First-principles data

[transition-state theory on rev-vdW-DF2//r2SCAN+rVV10] amorphous HfO2 with 6.7 OH/nm², reaction O-H* + InCp → O-In* + CpH (InCp = (cyclopentadienyl)indium) at a full inhibitor layer of (dimethylamino)trimethylsilane (bound by SiMe3(NMe2) + H* → SiC3H9* + C2H7N; 2.5 per nm²), cell footprint 1.19 nm², gas pressure set to 10 Pa (remark: not checked against measurements; one patch of a glass that a learned potential made; with estimated vibrations): Arrhenius activation energy E_a with the adsorbed state as initial state, T = 250 °C = 1.04 eV, log10 of the rate constant from the adsorbed state in s⁻¹ at 250 °C = 2.4, decadic logarithm of the reverse reaction rate constant, k in s⁻¹, at 250 °C = 5.2, base-10 logarithm of the reactive sticking coefficient, 250 °C = -9.6
[transition-state theory on optB88-vdW//r2SCAN+rVV10] pristine C54-TiSi2(001), H2 adsorbed on a full inhibitor layer of acetylacetone (enol) (bound by Hacac → C5H7O2* + H*; 2.6 per nm²), cell footprint 1.57 nm², gas pressure set to 10 Pa (remark: r2SCAN+rVV10 missed its lab check on layers' densities and losses; the slab has a lower form): log10 θ_mol,eq (fractional, non-reactive) at 250 °C = -6.7
[transition-state theory on rev-vdW-DF2//r2SCAN+rVV10] bare Ru(0001), H2O adsorbed on a full inhibitor layer of CF3COOH (bound by CF3COOH → C2O2F3* + ½ H2; 6.3 per nm²), 1.57 nm² cell (remark: r2SCAN+rVV10 missed its lab check on layers' densities and losses): Arrhenius desorption activation energy of the intact molecule at 250 °C = 0.95 eV, log10 of the first-order rate constant for molecular desorption in s⁻¹ at 150 °C = 5.9, log10 of the first-order rate constant for molecular desorption in s⁻¹ at 250 °C = 8.0, log10 of the first-order rate constant for molecular desorption in s⁻¹ at 350 °C = 9.5, log10 of the first-order rate constant for molecular desorption in s⁻¹ at 450 °C = 10.5
[transition-state theory on optB88-vdW//r2SCAN+rVV10] clean Cu(111), reaction RuO4 → RuO4* (between the inhibitors) at a full inhibitor layer of thiophene (bound by thiophene → C4H3S* + ½ H2; 4.7 per nm²), cell footprint 1.48 nm², gas pressure set to 10 Pa (remark: not checked against measurements; from a constrained structure, not a true saddle; the inhibitors move aside, over an unknown barrier; the top may be a constrained point on the way into the layer; with estimated vibrations): decadic logarithm of the reverse reaction rate constant, k in s⁻¹, at 250 °C = 2.0, base-10 logarithm of the reactive sticking coefficient, 250 °C = -2.2